In3AlGa2N5As in Cm / mBEEF (remark: doubtful: it includes the strain energy of another functional's geometry) / energy relative to the composition-weighted average of In₃Ga₃N₅As and In₃Al₃N₅As in their Cm forms: -4.548 meV atom⁻¹